DFT results

When an O atom (bonded to 4 In; 3.82 Å from the defect) at interstitial H (charge +1; as a hydroxyl; nearest metals In at 2.6 Å, In at 2.6 Å, In at 2.9 Å, In at 3.4 Å and In at 3.5 Å) in amorphous In-Zn oxide (In:Zn = 2:1) is calculated with DFT (r2SCAN) (remark: such values missed their lab check; a learned potential made the glass), the NQCC C_Q for ¹⁷O is -1.92 MHz and the asymmetry parameter η of the electric field gradient tensor is 0.41.
We ran ωB97M-V/SMD//B3LYP-D4 on the aqueous cleavage of the Ge-Ge bond of Ge(GeH3)(OH)2-GeH3 (a cluster model of germanium) by water (1 further explicit water, in pure water, direct path with no adduct) (remark: this method missed its lab check; ωB97M-V's barriers for Ge and SiGe are far above those from measured etch rates) and found that its Gibbs free energy barrier at 25 °C (largest rise from the reactants or any preceding minimum) is 153.3 kJ mol⁻¹ and its per-bond log10 TST rate (rate in s⁻¹) in water alone at T = 25 °C is -14.1.